Computed values

r2SCAN+rVV10//rev-vdW-DF2 run on removal of the CH₃C(O)CHC(CH₂)O ligand from adsorbed Ni(CH₃C(O)CHC(CH₂)O) on Ni(111) to form Ni* + CH₃C(O)CHC(CH₂)O* (remark: this method puts whole depositions too far uphill) finished: reaction energy for separately adsorbed reactants and products = 0.60 eV
r2SCAN+rVV10 run on Ga/Ta co-doped tetragonal ZrO₂ (P42/nmc) with 12.5% Ga and 12.5% Ta on the cation sites, stress-free, one quasi-random Zr24Ga4Ta4O64 cell finished: effective coordination number around O = 2.9, mean bond distance of O to its bonded neighbours = 2.084 angstrom
r²SCAN run on a-In-Zn-O (cation ratio In:Zn = 2:1), O atom (bonded to 2 In and 2 Zn; 3.26 Å from the defect) at an O vacancy holding one H (charge -1; as H on metal; the missing O was bonded to 3 In and 1 Zn; nearest metals In at 1.8 Å, In at 2.0 Å, Zn at 2.1 Å, In at 3.2 Å and In at 3.4 Å) (remark: not checked against measurements; a learned potential made the glass; it may ionize in a larger cell; metals trap two of the electrons, and in HSE06 such forms are almost never as stable as charge +1; includes a lasting rearrangement of the glass; without the cell's charged background, about 0.2 eV higher per unit of positive charge; with the core hole its sign may differ) finished: initial-state chemical shift of the O 1s binding energy from its mean in the defect-free film = 0.16 eV, initial-state O 1s core-level binding energy shift relative to the same atom in the defect-free structure = 0.09 eV
scalar-relativistic PBE0 run on isolated neutral Al–As atom pair, lowest electronic state found, relative to the separate atoms (remark: not checked against measurements) finished: interatomic potential energy U(r) at r = 1.1 Å = 45.74 eV, interatomic potential energy U(r) at r = 1.2 Å = 30.70 eV, interatomic potential energy U(r) at r = 1.3 Å = 20.39 eV, interatomic potential energy U(r) at r = 1.4 Å = 13.14 eV, interatomic potential energy U(r) at r = 1.5 Å = 8.024 eV, interatomic potential energy U(r) at r = 1.6 Å = 4.469 eV
rev-vdW-DF2 run on F loss from SiF₂CH₃* to give SiFCH₃* and F* on Si-terminated C49-TiSi₂(021) (a axis shortest, b axis longest) (remark: this method missed its lab check) finished: activation energy (Ea) relative to the adsorbed reactant state = 0.76 eV
ωB97M-V//ωB97X-D3(BJ) run on loss of Cl⁻ from TiCl(OH) on gas-phase electron attachment to leave neutral Ti(OH) (remark: not checked against measurements; a ground state's spin is unsure) finished: thermochemical threshold at 0 K = 1.61 eV
optB88-vdW//rev-vdW-DF2 run on dissociation of SiClCH₃* into SiCH₃* and Cl* on Si-terminated hexagonal MoSi₂(101̄1) (remark: the same calculation in rev-vdW-DF2 missed its lab check; the saddle has no imaginary mode on a rigid slab; the surface itself rearranges) finished: activation energy (Ea) relative to the adsorbed reactant state = 0.16 eV
ωB97X-D3(BJ) run on gaseous CHClBr2, name: dibromochloromethane finished: zero-point vibrational energy (ZPVE) = 0.524 eV, harmonic frequency of the softest vibrational mode = 172 cm-1, highest harmonic frequency = 3215 cm-1
HSE06 run on Si, Ag-H pair (Ag_Si–Hᵢ), charge -1, spin 1/2, about Cs symmetry, nucleus: Si with 3 Si at 2.31 to 2.32 Å and 1 Ag at 2.36 Å, 4.08 Å from the atom with the most spin (remark: not fully relaxed) finished: site spin magnetisation (Voronoi-cell integration) = 0.007 electrons, integrated s spin density inside the atomic PAW sphere = -0.001 electrons, atomic p spin population ρp (PAW sphere) = -0.001 electrons, d-orbital spin population in the atom's PAW sphere = 0.003 electrons
PBEsol run on wurtzite GaN doped with 41.7% Sc on the cation sites, (0001) film at -3% biaxial strain, one quasi-random Ga28Sc20N48 cell (remark: not checked against measurements) finished: a lattice parameter = 3.232 angstrom, c-axis lattice parameter = 5.360 angstrom
harmonic transition-state theory on optB88-vdW//rev-vdW-DF2 run on the reaction NiCl* → Ni* + Cl* on Al/Ni-terminated NiAl(110) precovered with 7.5 AlCl per nm², 0.94 nm² cell (remark: the same calculation in rev-vdW-DF2 missed its lab check on clean surfaces' barriers; the layer rearranges into a higher form than its reference, and a lower one may exist; an adsorbed state may be short-lived; the barrier may be far too high, as the top wasn't joined to the reactant; no saddle, as the path falls straight to the products) finished: base-10 logarithm of the per-site reverse rate constant in s⁻¹ at 300 °C and unit coverages = 1.3
RPBE//r2SCAN+rVV10 run on hydroxylated monoclinic HfO₂(1̄11) surface with terminal and bridging OH densities of 2.3 and 2.3 nm⁻², respectively, reaction (O)2Hf(NMe2)2* + H2O → (O)2Hf(NMe2)(OH)* + HNMe2 (co-reactant's ligand exchange; following O-H* + Hf(NMe2)4 → O-Hf(NMe2)3* + HNMe2 and then O-H* + O-Hf(NMe2)3* → (O)2Hf(NMe2)2* + HNMe2; the grafted Hf is bonded to four O of the surface), 1.31 nm² cell (remark: r2SCAN+rVV10 missed its lab check on barriers; the barrier may be largely the molecule's release from another site) finished: activation barrier from the adsorbed state = 0.50 eV, ΔETS with reactants at infinite separation as reference = -0.12 eV, activation energy of the reverse reaction starting from the adsorbed products = 1.00 eV, overall energy barrier including desorption (largest rise from any state to a later one) = 0.54 eV
r2SCAN+rVV10 run on surface-fluorinated α-Al₂O₃(0001), 15.3 F nm⁻², ligand transfer F* + Hhfac → hfac* + HF, which hands hfac to a top Al atom (originally bonded to 3 O and 3 F), 1.37 nm² cell (remark: not checked against measurements; the ligand ends on another atom) finished: reaction energy from the separated reactants to the separated products = 1.83 eV
r2SCAN-D4//ωB97X-D3(BJ) run on the gas-phase dissociation IrCl3(NH2) → IrCl3 + NH2 (remark: not checked against measurements) finished: bond dissociation energy at 0 K = 2.68 eV
detailed balance with unit sticking on optB88-vdW//rev-vdW-DF2 run on CH₂NH adsorbed on CsCl-type RuSi(110) with Ru/Si termination (remark: the same calculation in rev-vdW-DF2 missed its lab check on binding energies) finished: log10 of the desorption rate constant in s⁻¹ at 200 °C = 6.2, log10 of the desorption rate constant in s⁻¹ at 300 °C = 8.2, log10 of the desorption rate constant in s⁻¹ at 400 °C = 9.6
non-spin-polarized r2SCAN+rVV10//rev-vdW-DF2 run on CH₃CH₂CHC* decomposition to CH₃CHCHC* + H* on TiSi(210) (remark: the same calculation in rev-vdW-DF2 missed its lab check; these minima needn't be the lowest) finished: forward activation energy from the local minimum immediately preceding the transition state = 0.362 eV, ETS − E(local minimum just after the TS) = 0.037 eV
HSE06 run on alpha-quartz SiO₂ (P3₂21, No. 154), Ag interstitial defect (Agᵢ), charge +2, spin 1/2, about C2 symmetry, nucleus: O with 2 Si at 1.69 Å and 1 Ag at 2.06 Å, 2.06 Å from the atom with the most spin, mean of 2 alike finished: atomic p spin population ρp (PAW sphere) = 0.111 electrons
r2SCAN+rVV10 run on free-standing (010) slab of polar orthorhombic (Pca21) Hf₀.₅Zr₀.₅O₂ with 8 cation layers, polar axis c, Hf and Zr in alternate planes, in-plane lattice relaxed, with areas as cut, bare (remark: not checked against measurements) finished: mean cation–O bond length for 2-coordinate O at the surface = 1.98 angstrom, average Bader charge of 2-fold coordinated surface O = -1.22 e, mean cation–O bond length for 4-coordinate O at the surface = 2.22 angstrom, average Bader charge of 4-fold coordinated surface O = -1.37 e
r²SCAN run on amorphous In-Zn oxide (In:Zn = 1:3), Zn atom (bonded to 4 O; 3.26 Å from the defect) at an O vacancy (charge 0; the missing O was bonded to 4 Zn; nearest metals Zn at 1.5 Å, Zn at 1.9 Å, Zn at 2.2 Å, Zn at 2.3 Å and Zn at 3.3 Å) (remark: not checked against measurements; a learned potential made the glass; includes a lasting rearrangement of the glass; with the core hole its sign may differ) finished: initial-state chemical shift of the Zn 1s binding energy from its mean in the defect-free film = -0.33 eV, initial-state Zn 1s core-level binding energy shift relative to the same atom in the defect-free structure = -0.03 eV
ωB97X-D3(BJ) run on gaseous TaO2H, name: hydridodioxotantalum finished: net atomic charge of tantalum in the Hirshfeld scheme = 0.93 e, q_Hirshfeld per O atom = -0.40 e, net atomic charge of hydrogen in the Hirshfeld scheme = -0.12 e
ωB97M-V//ωB97X-D3(BJ) run on the gas-phase dissociative electron attachment e⁻ + FCO → CF⁻ + O (remark: not checked against measurements) finished: thermochemical threshold at 0 K = 6.40 eV
RPBE on rescaled r2SCAN geometries run on Mo (Im3̄m, No. 229), vacancy-trapped nitrogen, N next to 5 Mo, including the vacancy's formation, N taken from N2 gas (remark: not checked against measurements) finished: dissolution energy neglecting zero-point vibrations = 1.88 eV, impurity solution energy after r2SCAN zero-point correction = 1.90 eV
DD-RSH-CAM run on ZnInGaO4 (R3m), P on O's site, on the 3a site with 3 Ga neighbours at a mean 1.91 Å finished: shortest P–O bond length, q = +5 = 1.52 angstrom, phosphorus displacement from the lattice site in the +5 charge state = 1.49 angstrom, shortest P–O bond length, q = +1 = 1.64 angstrom, phosphorus displacement from the lattice site in the +1 charge state = 0.70 angstrom, shortest P–Ga bond length, q = -1 = 2.18 angstrom, phosphorus displacement from the lattice site in the -1 charge state = 0.43 angstrom
ωB97M-V//ωB97X-D3(BJ) run on gas-phase ligand exchange TiCpCl3 + Al(CH3)3 → Ti(CH3)CpCl2 + Al(CH3)2Cl finished: transmission coefficient κ (Eckart tunneling, highest TS, 100 °C) = 0.99, transmission coefficient κ (Eckart tunneling, highest TS, 200 °C) = 0.99, transmission coefficient κ (Eckart tunneling, highest TS, 300 °C) = 0.99, transmission coefficient κ (Eckart tunneling, highest TS, 400 °C) = 0.99